formula; space group; system; method; film thickness t between the outermost non-hydrogen atom centers [Å]; minimum pair distance r_min (H atoms omitted) [Å]
zinc blende Si₀.₅Ge₀.₅(110) surface; F-43m; 5.9 Å slab, dangling bonds saturated with H; r2SCAN; 3.875; 2.389
BC8 Ge(110) surface; -; 4.9 Å slab, dangling bonds saturated with H; LDA; 4.639; 2.391
α-Sn(001) surface; -; 13.1 Å slab, dangling bonds saturated with H; PBEsol; 11.30; 2.807